Simulation summary

According to r2SCAN+U, Ca2V3O8 [P63] has a shear elastic modulus of 27.9 GPa, an E-modulus of 77.9 GPa, a Poisson ratio of 0.40, a ρ of 3.71 g cm⁻³, a modulus of hydrostatic compression of 123 GPa and a Ranganathan–Ostoja-Starzewski anisotropy index of 1.0.
According to r2SCAN+rVV10, Rb₃Ce₂InSe₆ [C2/m] has a V_zz(In) of 0.25 ×10²¹ V/m², an EFG asymmetry parameter η at the In site of 0.71, a modulus of the indium nuclear quadrupole coupling e²Qq/h of 4.66 MHz and a highest In NQR frequency of 0.743 MHz.
According to r2SCAN+rVV10, Ca3InAs3 [Pnma] has a bulk elastic modulus of 50 GPa.
At the r2SCAN+U shifted to the HSE06 gap level, BaFeSi₄O₁₀ [P4/nmm] shows a n(E ⊥ c) at 589 nm of 1.63 and an index of refraction along c at a wavelength of 589 nm of 1.65. Experimentally, BaFeSi4O10 (gillespite, P4/ncc) has a refractive index of 1.62 (at 589 nm, in the basal plane, synthetic) and a refractive index of 1.619 (at 589 nm, along c).
According to r²SCAN, V₅W₄Al [P4/mmm] has a ratio of absorption cross-section to particle volume for a small sphere suspended in water at wavelengths of 400 to 700 nm of 11 μm²/μm³ and a ratio of absorption cross-section to particle volume for a small sphere suspended in water at wavelengths of 700 to 1350 nm of 3.7 μm²/μm³.
At the r²SCAN level, the 121Sb Mössbauer parameters of Yb₂FeSbO₇ [Imma] shows an isomer shift at Sb nuclei (InSb standard) of 7.87 mm/s, an e²qQ for Sb of -5.61 mm/s, a V_zz(Sb) of 12.8 ×10²¹ V/m² and an EFG asymmetry parameter η at the Sb site of 0.36.
At the r²SCAN level, the 119Sn Mössbauer parameters of La₂Sn₃ [P4/mbm] shows a site-averaged isomer shift δ_IS (CaSnO₃ or SnO₂ reference) of 2.23 mm/s.
At the HSE level, TlCrO4Br [C2/m] shows a calculated smallest direct band-gap energy E_g,dir of 2.59 eV, a calculated SOC-corrected band gap of 2.50 eV and a calculated smallest same-k valence-to-conduction gap with SOC of 2.57 eV.
At the r²SCAN level, NdMg2Ni9 [R-3m] shows an average volume per atom of 13.3 Å³/atom.
According to r2SCAN+rVV10, Na₄Pu₃HfTe₈ [R-3m] has a mean Bader charge on sodium atoms of 0.85 e, a mean Bader charge on plutonium atoms of 1.53 e, a mean Bader charge on hafnium atoms of 1.88 e and a mean Bader charge on tellurium atoms of -1.23 e.
At the r²SCAN level, Cu₄AuGa [Pmmn] shows an unscreened free-electron (Drude) plasma energy of 7.58 eV, a minimum unscreened plasma energy over polarizations of 7.32 eV, a plasmonic figure of merit −ε′/ε″ at 633 nm of 2.1, a total solar absorptance of an opaque surface of 21 %, a fraction of daylight transmitted by a 10-nm-thick film of 42 % and a hyperbolic spectral bandwidth Δ(ħω) of 0.00 eV.
At the r2SCAN+rVV10 level, Ba4Pt2Br [R-3m] shows an imaginary part of the dielectric constant due to interband transitions at 0.5 eV of 14, an imaginary part of the dielectric constant due to interband transitions at 0.75 eV of 16, an imaginary part of the dielectric constant due to interband transitions at 1 eV of 15, an imaginary part of the dielectric constant due to interband transitions at 1.25 eV of 18, an imaginary part of the dielectric constant due to interband transitions at 1.5 eV of 11 and an imaginary part of the dielectric constant due to interband transitions at 2 eV of 3.2.
At the r2SCAN+rVV10 level, Rb₃Pm₃ZrS₈ [R-3m] (remark: 4f levels left out) shows a calculated smallest direct band-gap energy E_g,dir of 2.14 eV.
At the HSE level, CeGdH₂Br₄ [P-6m2] shows a calculated VBM–CBM gap of 3.87 eV.
According to r²SCAN, PuClF₂ [Cmcm] has a Pu–F nearest-neighbor distance of 2.41 Å and a Pu–Cl nearest-neighbor distance of 2.82 Å.
According to r²SCAN, CaRuIrC₂ [I-4m2] has a ratio of absorption cross-section to particle volume for a small sphere suspended in water at wavelengths of 400 to 700 nm of 13 μm²/μm³ and a ratio of absorption cross-section to particle volume for a small sphere suspended in water at wavelengths of 700 to 1350 nm of 9.0 μm²/μm³.
At the r²SCAN level, La4IrIn2 [C2/m] shows an imaginary part of the dielectric constant due to interband transitions at 0.5 eV of 62, an imaginary part of the dielectric constant due to interband transitions at 0.75 eV of 46, an imaginary part of the dielectric constant due to interband transitions at 1 eV of 37, an imaginary part of the dielectric constant due to interband transitions at 1.25 eV of 27, an imaginary part of the dielectric constant due to interband transitions at 1.5 eV of 20 and an imaginary part of the dielectric constant due to interband transitions at 2 eV of 16.
According to r2SCAN+rVV10, C18H20CuN6O10 [P-1] has a mean Bader charge on copper atoms of 1.21 e, a mean Bader charge on carbon atoms of 0.89 e, a mean Bader charge on oxygen atoms of -1.23 e, a mean Bader charge on nitrogen atoms of -1.28 e and a mean Bader charge on hydrogen atoms of 0.14 e.
At the r2SCAN+U level, LiLaNpO₅ [C2/c] shows a per-atom electron population of the occupied La(5d) states of 1.0, an occupied La 5d band centre relative to the VBM of -2.58 eV, a per-atom electron population of the occupied La(4f) states of 0.2, an occupied La 4f band centre relative to the VBM of -1.70 eV, a per-atom electron population of the occupied Np(6d) states of 1.6 and an occupied Np 6d band centre relative to the VBM of -3.35 eV.
At the r2SCAN+U level, rubidium hexafluorouranate(IV) [Cmcm] shows a net magnetic moment μ of 0.22 μB per atom.
At the HSE level, MgVN2 [P2/c] shows a calculated VBM–CBM gap of 1.49 eV.
At the r²SCAN level, MnPd6Cu2 [C2/m] shows a mean Bader charge on manganese atoms of 0.94 e, a mean Bader charge on palladium atoms of -0.22 e and a mean Bader charge on copper atoms of 0.20 e.
At the r2SCAN+U level, AcMo3(BO3)4 [R32] shows an electron effective mass in the ab plane of 8.2 m_e and an electron effective mass along [001] of 18 m_e.
According to r2SCAN+rVV10 shifted to the HSE06 gap, Rb₃LaEr₂Te₆ [C2/m] has a long-wavelength refractive index of 2.45, an electronic contribution to the dielectric constant of 5.98, a 589 nm refractive index of 2.72, a static electronic birefringence of 0.147, a birefringence (λ = 589 nm) of 0.257 and a direct absorption edge (α = 1 μm⁻¹) of 2.83 eV.